According to TM, CoTlCl3 in P63/mmc, hexagonal (-2.4% equibiaxial strain in (10-10)) has a density of electronic states g(E) within roughly 0.2 eV on either side of the Fermi level of 0.366 states/eV per atom, a degree of spin polarisation around E_F of -0.82 % and a maximum local spin moment of 2.405 μB.

At the DFT-PBEsol level, Ag4ScY in C2/m, monoclinic shows a density of electronic states g(E) within roughly 0.2 eV on either side of the Fermi level of 0.406 states/eV per atom.

At the DFT-r2SCAN level, LaPd2Ga in R-3m shows a density of electronic states g(E) within roughly 0.2 eV on either side of the Fermi level of 0.549 states/eV per atom and an average v_F of 5.542 10⁵ m/s.

At the DFT-r2SCAN level, Li2TiCrS4 in P2/m shows a density of electronic states g(E) within roughly 0.2 eV on either side of the Fermi level of 0.324 states/eV per atom, a degree of spin polarisation around E_F of 97.75 % and a maximum local spin moment of 3.022 μB.

According to DFT-r2SCAN, Co3Ni2Rh in P4/mmm, tetragonal has a density of electronic states g(E) within roughly 0.2 eV on either side of the Fermi level of 0.847 states/eV per atom, a degree of spin polarisation around E_F of -61.68 % and a maximum local spin moment of 2.074 μB.

At the vdW-DF-C09 level, GaIn2N2As in P3m1, trigonal shows a density of electronic states g(E) within roughly 0.2 eV on either side of the Fermi level of 0.222 states/eV per atom.

At the r2SCAN+D3(BJ) level, HfZrTiTe6 in P312 shows a density of electronic states g(E) within roughly 0.2 eV on either side of the Fermi level of 0.319 states/eV per atom.

At the AM05 level, IrRh3 in P-6m2 shows a density of electronic states g(E) within roughly 0.2 eV on either side of the Fermi level of 1.468 states/eV per atom and an average v_F of 4.120 10⁵ m/s.

At the AM05 level, Sn2AgMgSr in I-4m2, tetragonal ([001] axis strained uniaxially by +1.5%) shows a density of electronic states g(E) within roughly 0.2 eV on either side of the Fermi level of 0.221 states/eV per atom, a strain energy per atom of 1.327 meV per atom and a uniaxial normal stress (compression negative) of 1.077 GPa.

At the MS0 level, hexagonal GaPtMn in P63/mmc, hexagonal shows a density of electronic states g(E) within roughly 0.2 eV on either side of the Fermi level of 0.340 states/eV per atom, a degree of spin polarisation around E_F of -3.74 % and a maximum local spin moment of 3.934 μB.

According to DFT-HSE06, V5Mg in Cmmm (on the lattice of V5Al) has a density of electronic states g(E) within roughly 0.2 eV on either side of the Fermi level of 0.658 states/eV per atom.

According to DFT-r2SCAN, Re3Si4 in I4/mmm, tetragonal has a density of electronic states g(E) within roughly 0.2 eV on either side of the Fermi level of 0.362 states/eV per atom.

According to DFT-PBEsol, GaLiNiCa in R3m, rhombohedral has a density of electronic states g(E) within roughly 0.2 eV on either side of the Fermi level of 0.625 states/eV per atom, a G_VRH of 22.14 GPa, a Hill Young's modulus E_H of 57.73 GPa, a C11 of 110.5 GPa, a C12 of 58.59 GPa and a C13 of 26.07 GPa.

According to optB88-vdW, Hf3C2 in R3m has a density of electronic states g(E) within roughly 0.2 eV on either side of the Fermi level of 0.628 states/eV per atom.

At the N12 level, In2PdAu in Pm, monoclinic shows a density of electronic states g(E) within roughly 0.2 eV on either side of the Fermi level of 0.383 states/eV per atom.

According to r2SCAN+rVV10, Al3NiRu4Ti2 in P4mm, tetragonal has a density of electronic states g(E) within roughly 0.2 eV on either side of the Fermi level of 0.432 states/eV per atom.